First-principles data

r²SCAN run on InCd₂AgS₄ [Pmn2₁, orthorhombic], (120) surface finished: surface energy γ = 0.39 J m-2
r²SCAN run on Sn₈Mg₁₆Ge₈P₃₁N [P1, triclinic], (011) surface (remark: may be polar) finished: surface energy γ = 0.88 J m-2
r2SCAN+rVV10 run on HoAu3(NO2)4(NO3)16 [P-1], (001) surface finished: surface energy γ = 0.23 J m-2
r2SCAN+rVV10 run on Nb₄Tl₄O₁₃ [Pmma, orthorhombic], (100) surface finished: surface energy γ = 0.98 J m-2
r2SCAN+U run on Bi4Cu3V2O14 [P-1], (001) surface finished: surface energy γ = 0.59 J m-2
r²SCAN run on Al₇In₂₄SbN₃₂ [P1, triclinic], (1̄11) surface finished: surface energy γ = 1.40 J m-2
r²SCAN run on Al₇Pt₄Sc₃ [C2/m, monoclinic], (112) surface finished: surface energy γ = 1.40 J m-2
r²SCAN run on Sc₄SiTe₃ [P2/c, monoclinic], (011) surface finished: surface energy γ = 0.70 J m-2
r2SCAN+rVV10 run on Zr₄YN₄ [I4/m, tetragonal], (310) surface finished: surface energy γ = 1.71 J m-2
r²SCAN run on bixbyite indium sesquioxide [Ia3̄, cubic], (111) surface finished: surface energy γ = 1.01 J m-2
r2SCAN+rVV10 run on Tl₃SiTe₃ [P1̄, triclinic], (100) surface finished: surface energy γ = 0.32 J m-2
r²SCAN run on InAu₅Cu₂ [I4/mmm, tetragonal], (112) surface finished: surface energy γ = 0.94 J m-2
r2SCAN+rVV10 run on Rh₃Y [P6₃/mmc, hexagonal], (202̄3) surface finished: surface energy γ = 2.32 J m-2
r²SCAN run on Al₂Ir [Pnma, orthorhombic], (101) surface finished: surface energy γ = 1.66 J m-2
r2SCAN+rVV10 run on SrCaSn [Pnma], (101) surface finished: surface energy γ = 0.79 J m-2
r2SCAN+rVV10 run on Pb₅Te₇ [C2/m, monoclinic], (203) surface (remark: perhaps lowered by a distortion) finished: surface energy γ = 0.20 J m-2
r2SCAN+rVV10 run on Ge2SiSe6 [I-42d], (116) surface (remark: may be polar) finished: surface energy γ = 0.60 J m-2
r²SCAN run on Al₇Au₄Y₃ [Immm, orthorhombic], (011) surface finished: surface energy γ = 1.27 J m-2
r²SCAN run on Pd₄Ca₂As₃ [P6̄2m, hexagonal], (112̄0) surface finished: surface energy γ = 0.87 J m-2
r2SCAN+rVV10 run on PtIr₂ [P3̄m1, trigonal], (0001) surface finished: surface energy γ = 2.38 J m-2
r²SCAN run on Mo₇Ga₁₆SeO₄₈ [Fmmm, orthorhombic], (111) surface finished: surface energy γ = 0.94 J m-2
r²SCAN run on Zn₃RhMg₂ [R3̄m, rhombohedral], (011̄2) surface finished: surface energy γ = 1.38 J m-2
r2SCAN+rVV10 run on V₂Te₂O₉ [Fdd2, orthorhombic], (111) surface finished: surface energy γ = 0.73 J m-2
r²SCAN run on GaInMgO₄ [P4₁22, tetragonal], (001) surface finished: surface energy γ = 1.47 J m-2
r²SCAN run on ZrNbCo4 [F-43m], (331) surface finished: surface energy γ = 2.50 J m-2
r²SCAN run on AuY₂Ge [Amm2, orthorhombic], (110) surface finished: surface energy γ = 1.09 J m-2
r²SCAN run on Pt₅Mn [Cmmm, orthorhombic], (010) surface finished: surface energy γ = 1.89 J m-2
r²SCAN run on ReInSrO₆ [P3̄1c, trigonal], (112̄4) surface finished: surface energy γ = 0.73 J m-2
r²SCAN run on CaAl2Si6O16 [P1], (11-1) surface (remark: may be polar) finished: surface energy γ = 1.50 J m-2
r²SCAN run on Zn₃CaO₄ [Cm, monoclinic], (313̄) surface finished: surface energy γ = 0.83 J m-2
r2SCAN+rVV10 run on NiAs-type cobalt monoarsenide, (101̄2) surface finished: surface energy γ = 1.49 J m-2
r²SCAN run on GaTi₄N₂ [P6₃/mmc, hexagonal], (101̄3) surface finished: surface energy γ = 1.99 J m-2